Calculated properties

BaMnP₂O₇ (#14)
functional: r²SCAN+U
specific isochoric heat capacity cv at T = 298 K: 0.506 J/(g K)

chalcostibite CuSbS₂ (#62)
functional: r²SCAN+rVV10
specific isochoric heat capacity cv at T = 298 K: 0.370 J/(g K)

cuspidine-type La₄Ga₂O₉
functional: r2SCAN
specific isochoric heat capacity cv at T = 298 K: 0.365 J/(g K)

GaAlN₂ (#156)
functional: r2SCAN
specific isochoric heat capacity cv at T = 298 K: 0.519 J/(g K)

Na₂S·5H₂O (#63)
functional: r²SCAN+rVV10
specific isochoric heat capacity cv at T = 298 K: 1.46 J/(g K)

BaCl₂ (#189)
functional: r²SCAN+rVV10
specific isochoric heat capacity cv at T = 298 K: 0.347 J/(g K)

BaLaCuTe₂Se (#63)
functional: r²SCAN+rVV10
specific isochoric heat capacity cv at T = 298 K: 0.217 J/(g K)

CuGaTeSe (Cc)
functional: r²SCAN+rVV10
specific isochoric heat capacity cv at T = 298 K: 0.280 J/(g K)